Calculated properties

Q: What does GGA-PBE give for the (110) facet of AuPdZn2 in Fm-3m, No. 225 (8.8 Å thick layer) (remark: doubtful)?
A: The density of electronic states g(E) within roughly 0.2 eV on either side of the Fermi level is 0.382 states/eV per atom.

Task: estimate the GGA-PBE result for the (11-20) surface of CoCu in P-6m2 (5.0 Å film).
Answer: density of electronic states g(E) within roughly 0.2 eV on either side of the Fermi level 1.053 states/eV per atom, spin polarization P close to the Fermi level -67.84 % and largest single-site spin moment (m_max) 1.884 μB

Task: estimate the GGA-PBEsol result for the (11-20) surface of NbSi3C4 in P3m1 (4.7 Å film).
Answer: density of electronic states g(E) within roughly 0.2 eV on either side of the Fermi level 0.244 states/eV per atom

Q: What does revPBE give for a slab model of the (10-10) surface of AuSn (~8 Å thick)?
A: The density of electronic states g(E) within roughly 0.2 eV on either side of the Fermi level is 0.493 states/eV per atom.

Q: What does RPBE give for the (001) facet of rhodium monosilicide in P21/c, No. 14 (10.2 Å thick layer)?
A: The density of electronic states g(E) within roughly 0.2 eV on either side of the Fermi level is 0.327 states/eV per atom.

Task: estimate the GGA-PBEsol result for CoNiGeSi3 in R3m, No. 160.
Answer: density of electronic states g(E) within roughly 0.2 eV on either side of the Fermi level 0.202 states/eV per atom

Q: What does r²SCAN give for the (110) facet of SrPd2BiP in I4mm, No. 107 (4.4 Å thick layer)?
A: The density of electronic states g(E) within roughly 0.2 eV on either side of the Fermi level is 0.511 states/eV per atom.

Task: estimate the r²SCAN result for TaMoSe4 in Cm.
Answer: density of electronic states g(E) within roughly 0.2 eV on either side of the Fermi level 0.504 states/eV per atom

Q: What does revPBE give for the (100) facet of white tin (elemental tin) (11.9 Å thick layer)?
A: The density of electronic states g(E) within roughly 0.2 eV on either side of the Fermi level is 0.549 states/eV per atom.

Q: What does AM05+SOC give for L10 AgAu in P4/mmm?
A: The density of electronic states g(E) within roughly 0.2 eV on either side of the Fermi level is 0.252 states/eV per atom and the Fermi velocity averaged over the Fermi surface is 11.13 10⁵ m/s.

Q: What does GGA-PBE give for TiVC2 in R-3m, No. 166?
A: The density of electronic states g(E) within roughly 0.2 eV on either side of the Fermi level is 0.430 states/eV per atom and the Fermi velocity averaged over the Fermi surface is 4.018 10⁵ m/s.

Q: What does r²SCAN give for the (10-10) facet of hexagonal Laves phase TaCr2 (4.2 Å thick layer) (remark: doubtful)?
A: The density of electronic states g(E) within roughly 0.2 eV on either side of the Fermi level is 1.448 states/eV per atom.

Task: estimate the GGA-PBE result for the (0001) facet of hcp copper (6.2 Å thick layer) (remark: doubtful).
Answer: density of electronic states g(E) within roughly 0.2 eV on either side of the Fermi level 0.360 states/eV per atom

Task: estimate the rev-vdW-DF2 result for the (100) surface of Pd2Au3 in C2/m (4.0 Å film) (remark: doubtful).
Answer: density of electronic states g(E) within roughly 0.2 eV on either side of the Fermi level 0.662 states/eV per atom

Task: estimate the GGA-PBEsol result for NaPb in P4/mmm, No. 123.
Answer: density of electronic states g(E) within roughly 0.2 eV on either side of the Fermi level 0.443 states/eV per atom and Fermi velocity averaged over the Fermi surface 10.67 10⁵ m/s

Q: What does revPBE give for the (100) facet of ZnAuGe2 in Pmn21, No. 31 (4.0 Å thick layer)?
A: The density of electronic states g(E) within roughly 0.2 eV on either side of the Fermi level is 0.481 states/eV per atom.